Computed values

Cu₂GaInO₄ in P3̄m1 | DFT-r2SCAN (remark: doubtful: it includes the strain energy of another functional's geometry) | formation enthalpy: -1.35 eV atom⁻¹
AgCs₆CuO₂ in P6̄m2 | MACE-MPA-0 (machine-learned potential) | formation enthalpy: -0.56 eV atom⁻¹
InN₂Sc in Pmmn | DFT-PBE | formation enthalpy: -0.95 eV atom⁻¹
CdMg₃Se₄ in P4̄3m | DFT-PBE | formation enthalpy: -1.09 eV atom⁻¹
Ga₃In₉La₂ in Cm | PET-OMat-S (machine-learned potential) | formation enthalpy: -0.26 eV atom⁻¹
In₂S₅Zn₂ in P6₃mc | PET-OMAD-S+D3(BJ) (machine-learned potential) | formation enthalpy: -0.70 eV atom⁻¹
Al₂HfMoO₈ in Cm | DFT-PBEsol | formation enthalpy: -2.78 eV atom⁻¹
O₄TaW in Pmmm | DFT (LDA) | formation enthalpy: -2.76 eV atom⁻¹
GePd₂Si in Pm | PET-OMat-S (machine-learned potential) | formation enthalpy: -0.48 eV atom⁻¹
CdMg₂O₃ in Cm | RPBE | formation enthalpy: -1.99 eV atom⁻¹
FeSb₂Sc₆ in P6̄2m | MACE-MPA-0 (machine-learned potential) | formation enthalpy: -0.58 eV atom⁻¹
RuZnB4 in Pmm2 | DFT-PBEsol (remark: doubtful: it includes the strain energy of another functional's geometry) | formation enthalpy: 0.14 eV atom⁻¹
O₉ReW₂ in P3̄m1 | DFT-PBEsol | formation enthalpy: -2.12 eV atom⁻¹
Al2InGa3As2N4 in P1 | PET-MAD-S 1.6 (machine-learned potential) | formation enthalpy: -0.55 eV atom⁻¹
FeW3 in Fm-3m | DFT-PBEsol | formation enthalpy: 0.16 eV atom⁻¹
FeS in P4/nmm | PW91 (remark: doubtful: it includes the strain energy of another functional's geometry) | formation enthalpy: -0.49 eV atom⁻¹; vs experiment: FeS (α, P-62c): formation enthalpy = -95.12 kJ/mol